{"formula": "MgSe₇Zn₆", "sg": "R3m, No. 160", "case": "under biaxial strain of +0.8% in the (0001) plane", "xc": "PBE+D3(BJ)", "hole eff. mass (directional harmonic avg.) [m₀]": 0.284}
{"formula": "GeO₆Si₂", "sg": "C2, No. 5", "case": "uniaxial strain ε = -2% along [100]", "xc": "DFT-PBE", "remark": "doubtful", "hole eff. mass (directional harmonic avg.) [m₀]": 3.592}
{"formula": "B-Nb₂O₅", "sg": "C2/c, No. 15", "case": "uniaxial strain ε = -1% along [100]", "xc": "DFT-PBEsol", "remark": "doubtful", "hole eff. mass (directional harmonic avg.) [m₀]": 3.249}
{"formula": "Ba₂O₆SnZr", "sg": "P4/mmm, No. 123", "case": "under biaxial strain of +0.5% in the (001) plane", "xc": "DFT-PBEsol", "remark": "doubtful", "hole eff. mass (directional harmonic avg.) [m₀]": 1.166}